Simulation summary

r2SCAN + spin-orbit coupling run on orthorhombic ZrSn2Se4 (space group #55) finished: energy separation of the spin-split valence bands = 0.00 meV, valence-band linear Rashba/Dresselhaus spin-splitting coefficient = 0.00 eV Å, CB spin splitting = 0.00 meV, CB spin-splitting coefficient α = 0.00 eV Å